DFT results

Within MACE-MPA-0 (machine-learned potential), monoclinic MoN2W (Cc, monoclinic) (+1% biaxial strain in the (010) plane) (remark: doubtful) is found to have a volume per atom of 10.1 Å³/atom.
trigonal Cu2GaO4Sc (P312, trigonal) was studied in MACE-MPA-0 (machine-learned potential), where its volume per atom equals 12.3 Å³/atom.
Within PBEsol, orthorhombic As2GaIn2P (Immm, orthorhombic) (at 1 GPa) is found to have a volume per atom of 20.4 Å³/atom.
Within rev-vdW-DF2, trigonal lithium metathioborate (P3m1, trigonal) (+2% uniaxial strain along [0001], other dimensions held) is found to have an average electron effective mass of 0.40 m0.